Computed values

| Crystal | Space group | Functional | Result |
|---|---|---|---|
| SrRuB | P4/nmm, tetragonal | r2SCAN+rVV10 | mean Bader effective charge QB of Sr 1.07 e; mean Bader effective charge QB of Ru -0.48 e; mean Bader effective charge QB of B -0.39 e |
| monoclinic sodium yttrium chloride | P2₁/c, monoclinic | DFT (r2SCAN) | non-SOC r2SCAN band gap 5.76 eV |
| La2Ir4AuSn3 | P-4m2 | DFT (r2SCAN) | real part of the relative permittivity at 633 nm -1.7; imaginary part of the relative permittivity at 633 nm 17 |
| C₂₈H₁₆Cu₂F₈N₂O₁₀ | P-1, triclinic | r2SCAN+rVV10 | convex hull distance ΔE_hull 275 meV atom⁻¹; energy of cohesion 5.20 eV per atom; density 2.08 g/cc |